DFT results

According to MACE-MPA-0 (machine-learned potential), Zn3Ni2Ti2 (No. 166) has a formation energy of -0.27 eV atom⁻¹.
According to DFT (r2SCAN), Zn4AgCu3Hf4Mg4 (No. 215) has a formation energy of -0.15 eV atom⁻¹.
At the DFT-PBEsol level, RbTlIn2Cl4 (P2/m) shows a formation energy of -1.12 eV atom⁻¹.
According to vdW-DF2, Ti2VSi2Ge (Cmmm) (remark: doubtful: it includes the strain energy of another functional's geometry) has a formation energy of -0.09 eV atom⁻¹.
At the PET-MAD-S 1.6 (machine-learned potential) level, BaBF5 (No. 31) shows a formation energy of -3.69 eV atom⁻¹.
At the hybrid DFT (HSE06) level, TiTa5Al2C4 (P-3m1) shows a formation energy of -0.77 eV atom⁻¹.
According to SevenNet-l3i5 (machine-learned potential), Ni2Co3Rh (No. 156) has a formation energy of 0.02 eV atom⁻¹.
At the hybrid DFT (HSE06) level, ScYGe4 (No. 13) shows a formation energy of -0.44 eV atom⁻¹.